Computed values

clean W(110), one impact of a neutral 35 eV Ar atom, incident along the normal, on a line that passes 0.87 Å from W at the top and 0.84 Å from W 2.1 Å below the top, slab at 0 K; r²SCAN molecular dynamics (remark: one trajectory, not a mean); greatest depth of the Ar (below the host's highest atom, negative above it): -0.96 Å; closest approach of the projectile to any W atom: 1.52 Å; greatest recoil energy of any of the slab's W atoms: 9.54 eV
zinc-blende SiGe, Si self-interstitial, an ordered alloy, charge -1, spin 1/2, about C1 symmetry, nucleus: Ge with 2 Ge at 2.39 to 2.59 Å and 2 Si at 2.53 to 2.55 Å, part of the defect and with the most spin; r²SCAN on HSE06 geometries (remark: the state is in doubt; probably depends on the cell's size); net spin on the atom (in its Voronoi cell): 0.144 electrons
Se vacancy with added H near the interface of amorphous HfO2 on monolayer WSe2, 1.6 Å into the monolayer WSe2 from interface 1; r²SCAN+rVV10 (remark: one site in one model; not checked against measurements); binding energy (positive if bound) relative to interstitial H 0.3 Å into the monolayer WSe2 (Fermi level at mid-gap of monolayer WSe2): -0.08 eV; binding energy (positive if bound) relative to interstitial H 0.3 Å into the monolayer WSe2 (Fermi level at the CBM of monolayer WSe2): 0.54 eV
H2 adsorbed on Ni/Si-terminated NiSi(111); r²SCAN+rVV10//rev-vdW-DF2 (remark: the same calculation in rev-vdW-DF2 missed its lab check on binding energies); harmonic free energy of adsorption at 10 Pa (200 °C): 0.59 eV; harmonic free energy of adsorption at 10 Pa (300 °C): 0.71 eV; harmonic free energy of adsorption at 10 Pa (400 °C): 0.83 eV
gaseous IrO2H2, name: dihydridodioxoiridium; ωB97M-V//ωB97X-D3(BJ) (remark: a ground state's spin is unsure; spin-contaminated); change in the anion's energy on relaxing from the neutral's geometry: -0.45 eV
antipolar orthorhombic (Pbca) HfO₂ doped with 9.38 cat.% Ni, charge-compensated by oxygen vacancies on 4.69% of the O sites, stress-free, one quasi-random Hf29Ni3O61 cell; DFT-PBEsol (remark: not checked against measurements; a structure wasn't relaxed in its final electronic state; an electronic state is unsure); shortest edge of the pseudocubic cell: 4.995 Å; middle edge of the pseudocubic cell: 5.064 Å; longest edge of the pseudocubic cell: 5.169 Å
gas-phase reaction Cu(hfac)2(NMe3) → Cu(hfac)2 + NMe3, hfac: hexafluoroacetylacetonato; a collision-limit estimate on PBE0-D3(BJ) (remark: not checked against measurements); log10 of an upper bound on the high-pressure rate constant in s⁻¹ (200 °C): 10.4; log10 of an upper bound on the high-pressure rate constant in s⁻¹ (300 °C): 11.8; log10 of an upper bound on the high-pressure rate constant in s⁻¹ (400 °C): 12.8
MgCp2 adsorbed on Si(111), with one CH3 on each top Si atom, coverage 0.87 per nm², intact; r²SCAN+rVV10; deformation energy of the surface: 0.00 eV; deformation energy of the adsorbate: 0.00 eV; interaction energy of the deformed adsorbate and surface: -0.37 eV; nonlocal dispersion term of the adsorption energy: -0.30 eV
a-In-Zn-O (cation ratio In:Zn = 1:3), In atom (bonded to 6 O; 3.13 Å from the defect) at interstitial H (charge -1; as H on metal; nearest metals Zn at 1.6 Å, Zn at 1.9 Å, In at 2.9 Å, Zn at 3.0 Å and Zn at 3.0 Å); DFT-r2SCAN (remark: not checked against measurements; a learned potential made the glass; usually not the lowest form at this charge; without the cell's charged background, about 0.2 eV higher per unit of positive charge; with the core hole its sign may differ); initial-state In 1s binding-energy shift (relative to its element's mean in the defect-free film): 0.20 eV; initial-state In 1s binding-energy shift (relative to the same atom without the defect): 0.14 eV
Hf₀.₅Zr₀.₅O₂ in space group Pca2₁ (No. 29), clamped to the polar phase's (001) plane at -2% biaxial strain, in its own lowest orientation, one quasi-random Hf16Zr16O64 cell; DFT-PBEsol (remark: not checked against measurements); shortest edge of the pseudocubic cell: 4.934 Å; middle edge of the pseudocubic cell: 5.137 Å; longest edge of the pseudocubic cell: 5.259 Å
Cp adsorbed on N/Ti-terminated TiN(100); optB88-vdW//rev-vdW-DF2 (remark: the same calculation in rev-vdW-DF2 missed its lab check); formation energy (against CH4(g) and H2(g)): 4.64 eV
gas-phase dissociative ionization e⁻ + AlCl(NEt2) → Al(NEt2)⁺ + Cl + 2 e⁻; r²SCAN-D4//ωB97X-D3(BJ) (remark: not checked against measurements); thermochemical threshold energy at 0 K: 10.99 eV
NO on CsCl-type RuSi(110) with mixed Ru/Si termination, 0.97 nm² cell; rev-vdW-DF2 (remark: at best metastable in rev-vdW-DF2; a forced packing, past saturation); work function (16.5 per nm²): 6.45 eV; mean Bader charge per adsorbate (16.5 per nm²): -0.70 e
amorphous SiO₂ with a surface OH density of 4.1 nm⁻², band of the skeletal bend at N bonded to two C and Si (mixed with the skeletal bend at Si bonded to two C, N and O; one mode per cell) at the reacting site after the step O-H* + SiMe3(NMe2) → O-SiMe2(NMe2)* + CH4, 1.5 nm² cell; rev-vdW-DF2 (remark: not checked against measurements; one small patch, and a learned potential made the glass; the product may have lower forms; less sure, as it couples to atoms that were held); infrared intensity (per cell, field normal to the surface): 6.7 km/mol
elementary step CH₂CHCHCH₂* + * → CH₂CHCHCH* + H* on Rh(111); r²SCAN+rVV10//rev-vdW-DF2 (remark: the same calculation in rev-vdW-DF2 missed its lab check; the slab's lower magnetic state isn't used); activation barrier from the adsorbed reactant: 0.50 eV; energy of the transition state relative to the gas-phase reactant: -2.22 eV
elementary step CH₃CH₂OH* → CH₃CH₂O* + H* on Br-covered Mo(110) with 5.3 preadsorbed Br atoms per nm², 1.12 nm² cell; optB88-vdW//rev-vdW-DF2 (remark: the same calculation in rev-vdW-DF2 missed its lab check on clean surfaces' barriers; the layer rearranges into a higher form than its reference, and a lower one may exist; any barrier to entering the layer is left out); energy of the transition state relative to the gas-phase reactant: -0.30 eV